{"formula": "KAgZn3S4", "sg": "Cm", "xc": "LDA", "effective mass of electrons [m_0]": 0.20}
{"formula": "Al3ZnLa2", "sg": "R-3m", "xc": "PBEsol", "remark": "without LO-TO splitting", "highest-frequency Γ mode without LO–TO splitting [1/cm]": 331}
{"formula": "Ti2Ba3S6", "sg": "I4/mmm", "xc": "MACE-MPA-0 (machine-learned potential)", "E_form [eV per atom]": -1.76}
{"formula": "ordered KBaAs0.25P0.75", "sg": "P-43m", "xc": "r2SCAN", "V/N [A^3/atom]": 37.8}
{"formula": "AuAlSiSe4", "sg": "I-4", "xc": "HSE12", "wavenumber of the lowest-lying optical phonon at the Brillouin zone centre (negative if imaginary) [1/cm]": 35.65}
{"formula": "Cu2Sb-type manganese aluminum germanide", "sg": "P4/nmm", "expt.": "ordered moment = 1.7 μB (Cu2Sb type, for Mn, M(I) site)", "xc": "AM05", "density of states within about 0.2 eV of the Fermi energy [states/eV per atom]": 0.466, "spin polarization around the Fermi energy [%]": 0.63, "maximum local spin moment [Bohr magnetons]": 2.149}
{"formula": "ScRbPH", "sg": "P63mc", "xc": "r2SCAN+D3(BJ)", "remark": "doubtful: it includes the strain energy of another functional's geometry", "E_form [eV per atom]": -0.79}
{"formula": "Al3Rh", "sg": "Cmcm", "xc": "PBEsol", "wavenumber of the lowest-lying optical phonon at the Brillouin zone centre (negative if imaginary) [1/cm]": 115.9, "λ": 0.247, "300 K electron mean free path [nm]": 14.89}
{"formula": "NiPtRuSi3", "sg": "R3m", "xc": "r2SCAN", "V/N [A^3/atom]": 14.7}
{"formula": "ordered K0.5Rb0.5LiTe", "sg": "P4mm", "xc": "evGW0@r2SCAN", "calculated Eg [eV]": 4.11}
{"formula": "InSc2Mg", "sg": "P4/mmm", "xc": "SG4", "bulk elastic modulus [GPa]": 63}
{"formula": "RhPt3Mo4", "sg": "Cmm2", "xc": "PET-OMat-S (machine-learned potential)", "V/N [A^3/atom]": 15.2}
{"formula": "ordered Sn0.625Si0.375", "sg": "Amm2", "xc": "LDA", "V/N [A^3/atom]": 27.4}
{"formula": "NbMg4PN6", "sg": "Cm", "xc": "HSE06", "calculated Eg [eV]": 3.56}
{"formula": "Ga2Co3Ge", "sg": "Cmmm", "xc": "MACE-MPA-0 (machine-learned potential)", "VRH shear modulus G [GPa]": 58.82, "Young's modulus (Voigt–Reuss–Hill average) [GPa]": 159.2, "ν_VRH": 0.354, "aggregate compressional wave velocity VP [km s⁻¹]": 5.359, "vt (polycrystal) [km s⁻¹]": 2.550, "elastic Debye temperature θD [K]": 374.1}
{"formula": "Ca4NPTe", "sg": "Cmcm", "xc": "PBEsol", "remark": "doubtful", "average ε∞": 8.055, "static refractive index n(0) averaged over directions": 2.838}